Crystal	Case	Functional	Remark	Result
amorphous oxide of Ga and Zn in the atomic ratio 1:2	O atom (bonded to 1 Ga and 2 Zn at 1.82 to 1.93 Å), sample 7, generated by quenching, no defect introduced	r2SCAN with semicore states	such values missed their lab check; a learned potential made the glass	¹⁷O quadrupolar coupling constant C_Q 5.05 MHz
amorphous oxide of In and Zn in the atomic ratio 5:1	O atom (bonded to 2 In and 1 Zn; 3.74 Å from the defect) at an O vacancy (charge +2; the missing O was bonded to 3 In and 1 Zn; nearest metals In at 2.2 Å, In at 2.3 Å, Zn at 2.7 Å, In at 2.7 Å and In at 3.4 Å)	r2SCAN	such values missed their lab check; a learned potential made the glass	¹⁷O quadrupolar coupling constant C_Q 4.69 MHz; asymmetry parameter of the nuclear quadrupole interaction 0.23
In-Ga-Zn oxide (amorphous, 2:1:2 metal atomic ratio)	O atom (bonded to 1 Ga and 2 Zn at 1.86 to 1.94 Å), sample 5, generated by quenching, no defect introduced	LAK on r2SCAN geometries	such values missed their lab check; a learned potential made the glass	¹⁷O quadrupolar coupling constant C_Q 3.74 MHz
amorphous Ga-Zn oxide (Ga:Zn = 2:1)	O atom (bonded to 2 Ga and 1 Zn; 3.66 Å from the defect) at an O vacancy holding one H (charge +1; as H on metal; the missing O was bonded to 3 Ga; nearest metals Ga at 1.6 Å, Ga at 2.7 Å, Ga at 3.2 Å, Ga at 3.4 Å and Zn at 3.4 Å)	LAK on r2SCAN geometries	such values missed their lab check; a learned potential made the glass; the sign means little, as η is near 1	¹⁷O quadrupolar coupling constant C_Q -4.34 MHz
amorphous oxide of In and Ga in the atomic ratio 1:1	O atom (bonded to 2 In and 1 Ga; 3.41 Å from the defect) at an O vacancy holding one H (charge +1; as H on metal; the missing O was bonded to 3 In and 1 Ga; nearest metals In at 2.0 Å, In at 2.1 Å, Ga at 2.4 Å, In at 2.6 Å and In at 3.8 Å)	r2SCAN	such values missed their lab check; a learned potential made the glass	¹⁷O quadrupolar coupling constant C_Q 5.05 MHz; asymmetry parameter of the nuclear quadrupole interaction 0.05
amorphous oxide of In and Ga in the atomic ratio 1:2	O atom (bonded to 1 In and 2 Ga; 3.12 Å from the defect) at interstitial H (charge -1; as H on metal; nearest metals Ga at 1.6 Å, In at 2.1 Å, Ga at 2.8 Å, Ga at 2.8 Å and Ga at 2.8 Å)	HSE06 on r2SCAN geometries	such values missed their lab check; a learned potential made the glass; usually not the lowest form at this charge; the sign means little, as η is near 1	¹⁷O quadrupolar coupling constant C_Q -3.98 MHz
amorphous In-Ga-Zn oxide (In:Ga:Zn = 1:3:2)	O atom (bonded to 2 Ga and 1 Zn; 3.24 Å from the defect) at interstitial H (charge -1; as H on metal; nearest metals Zn at 1.7 Å, Zn at 1.7 Å, Ga at 2.6 Å, Ga at 3.0 Å and Zn at 3.6 Å)	HSE06 on r2SCAN geometries	such values missed their lab check; a learned potential made the glass; usually not the lowest form at this charge	¹⁷O quadrupolar coupling constant C_Q 6.36 MHz
amorphous oxide of In and Zn in the atomic ratio 1:5	O atom (bonded to 1 In and 3 Zn at 1.96 to 2.25 Å), sample 3, generated by quenching, no defect introduced	r2SCAN with semicore states	such values missed their lab check; a learned potential made the glass	¹⁷O quadrupolar coupling constant C_Q 2.19 MHz